Calculated properties

Pt4NiCu5 (P4/mmm) | PET-OMat-S (machine-learned potential) | formation energy per atom: -0.09 eV atom⁻¹
BaNi4O8 (R-3m) | r²SCAN | formation energy per atom: -1.37 eV atom⁻¹